Simulation summary

SevenNet-l3i5 (machine-learned potential) predicts that a neutral Cl vacancy defect (VCl) (3-fold site) in barium dichloride [Pnma] (chlorine-rich, 24 atoms/cell) has a defect formation energy of 3.0 eV. LDA gives the CaMgS2 (10-10) surface [R-3m] (5.6 Å slab) a surface formation energy of 1.1 J m⁻². PBEsol predicts that rock-salt tin monoarsenide [Fm-3m] has a formation energy of -0.1 eV atom⁻¹. PBEsol predicts that a Fe dopant on an Al site (FeAl) (site 3 of 6) in triclinic Al11Mn4 (1/22 substitution) has a computed highest occupied to lowest unoccupied eigenvalue gap of 0.000 eV. PBE predicts that the PbS2Sn (110) surface [P4/mmm] (11.7 Å slab) has an electron affinity χ of 3.1 eV. PBE+D3(BJ) gives the matlockite-type BaFI (100) surface (6.9 Å slab) a computed band gap E_g of 3.2 eV. LDA predicts that the hafnium zirconate (010) surface [Pc] (15.1 Å slab) has a computed E_g (direct) of 3.443 eV. PET-OMAD-S (machine-learned potential) gives the HgMgS5Zn3 (11-20) surface [R3m] (5.8 Å slab) a surface formation energy of 0.5 J m⁻². PBE gives a neutral Br vacancy defect (VBr) in AsBrCd2 [P3m1] (36-site supercell) an electronic density of states near the Fermi level (within about 0.4 eV) of 0.131 states/eV per atom. vdW-DF-cx gives a two-dimensional (2D) nanosheet of Hg2IP [R3m] (3L) an electronic density of states near the Fermi level (within about 0.2 eV) of 0.038 states/eV per atom. PBEsol predicts that Co3PbSn2Th3 [Amm2] has an electronic density of states near the Fermi level (within about 0.4 eV) of 0.521 states/eV per atom and a mixing enthalpy with respect to P-62m ThCoSn and P-62m ThCoPb of -3.194 meV atom⁻¹. LDA predicts that the (010) surface of LiZrNbCu [Pmm2] (19.5 Å film) has an electronic density of states near the Fermi level (within about 0.2 eV) of 0.903 states/eV per atom.